{"formula": "Pt2AgCu4Al3", "sg": "Cm", "case": "(010) surface, 6.3 Å film", "xc": "PBEsol", "N(E) within ~0.2 eV of E_F [states/eV per atom]": 0.432}
{"formula": "TiNbO4", "sg": "Cmmm", "xc": "LDA", "N(E) within ~0.2 eV of E_F [states/eV per atom]": 0.574}
{"formula": "Ni2PdFe", "sg": "I4/mmm, no. 139", "xc": "PBEsol", "N(E) within ~0.2 eV of E_F [states/eV per atom]": 0.910, "Fermi velocity averaged over the Fermi surface [10⁵ m/s]": 2.711, "spin polarization ratio near the Fermi energy [%]": -63.49, "largest local magnetic moment (spin contribution) [Bohr magnetons]": 2.916}
{"formula": "Sn4Pt", "sg": "Ccce, no. 68", "case": "(110) surface, 8.5 Å film", "xc": "PBEsol", "N(E) within ~0.2 eV of E_F [states/eV per atom]": 0.483}